Simulation summary

1. reidite (ZrSiO4) (space group I41/a), interstitial Si: DD-RSH-CAM (remark: further charges may be stable) transition level (4+/2+) above Ev 4.96 eV, transition level (4+/2+) below Ec 2.35 eV, transition level (2+/0) above Ev 5.64 eV, transition level (2+/0) below Ec 1.67 eV
2. MgCa₄Si₂N₆ (space group Fddd), silicon vacancy (V_Si): r2SCAN with HSE06 band edges PL FWHM (300 K, hole capture, initial charge -1) 0.67 eV
3. B-tantalum pentoxide, tantalum self-interstitial (Taᵢ): r2SCAN with HSE06 band edges (remark: further charges may be stable) E_ZPL (hole capture, initial charge +3) 3.52 eV, reorganisation energy λ for hole capture by a centre of charge +3 0.88 eV, average phonon energy for hole capture in charge state +3 64 meV, lower limit on the Huang–Rhys factor for hole capture by a center of charge +3 13.8, ΔEb (classical, nonradiative hole capture, q = +3) 1.97 eV, luminescence peak if a centre of charge +3 captures a hole radiatively 2.64 eV
4. NiBaO₂ (space group Cmcm), carbon atom occupying an oxygen lattice site (C_O), at the defect's most favorable μ limit: r2SCAN with HSE06 band edges (remark: further charges may be stable) ΔEf(q = 0) with the Fermi energy at the VBM 4.46 eV, ΔEf(q = -1) with the Fermi energy at the VBM 6.05 eV
5. zinc-blende ZnSe, diffusion of interstitial silicon, neutral: r2SCAN three-dimensional migration energy 0.67 eV
6. MoTeO₆ (space group R-3), niobium atom occupying a molybdenum lattice site (Nb_Mo): DD-RSH-CAM (remark: further charges may be stable) transition level (3+/−) above Ev 1.62 eV, transition level (3+/−) below Ec 1.85 eV
7. Bi4V2O11 (space group P-1), Pb on Bi's site, site 2i at 0.26 0.09 0.35: DD-RSH-CAM transition level (+/−) above Ev 1.55 eV, transition level (+/−) below Ec 2.50 eV
8. CaMo₀.₇₅Mn₀.₂₅O₃ (space group Pnma), configurationally random alloy: HSE06 computed energy gap 0.96 eV
9. Bi₄AgF₁₃ (space group I-4), bismuth self-interstitial (Biᵢ): r2SCAN with HSE06 band edges (remark: further charges may be stable) triple donor level (3+/2+) above Ev 3.05 eV, triple donor level (3+/2+) below Ec 2.61 eV, double donor level (2+/+) above Ev 3.20 eV, double donor level (2+/+) below Ec 2.46 eV, transition level (+/3−) above Ev 3.84 eV, transition level (+/3−) below Ec 1.82 eV
10. Sr3Sc(BO3)3 (space group R-3), neutral Sc vacancy, site 3b at 0 0 0.5, Sc-rich: r2SCAN defect formation enthalpy ΔHf 13.61 eV
11. SnIn₂MgAs₄ (space group I-42m), (001) slab, terminated by a half layer of In, with 2 As beneath, from the bulk band edges: r2SCAN+rVV10 ionisation energy 4.97 eV
12. Ga₂GeSe (space group I-42d), (101) slab, terminated by a half layer of Ga, with Se beneath, from the bulk band edges: HSE06 ionisation energy 5.22 eV